Calculated properties

With DFT (r2SCAN), we obtain for B hopping along the Ir/TiN coincidence interface (Ir(111) ∥ TiN(111), N-terminated) (matched at 16:13 surface cells, rotated by 13.9°, TiN strained by 0.8% and 0.8%) (remark: this method missed its lab check; an idealized interface) an energy of the substitutional B above the most stable state of B there of 0.00 eV and an energy of the interstitial B above the most stable state of B there of 0.34 eV.